First-principles data

Compound & Space group & System & Theory & Result \\
\hline
SrLa2Ge2Br3 & #12 & - & the learned potential PET-MAD, at its own relaxed structure and not DFT's & mean atomic volume of the MLFF-optimized structure 31.01 A^3/atom; E_f (MLIP energies, MLIP-relaxed geometries) -1.681 eV atom⁻¹; ML-potential decomposition energy (negative if stable, all structures relaxed with the same potential) 58 meV atom⁻¹ \\
BaCu2 & #191 & - & phonons alone in r2SCAN, at 300 K & r2SCAN electron mean free path at room temperature 12.6 nm \\
BaZnPo2 & #140 & - & r2SCAN with spin-orbit coupling & r²SCAN bandgap Eg with SOC 0.28 eV; r2SCAN topological gap 0.00 eV \\
TaHS2 & #194 & temperature: 300, bands: hse06, carriers: holes, doping: 19 & strained cells' stresses (r2SCAN+rVV10) & longitudinal (P-wave) modulus fed into AMSET 103 GPa \\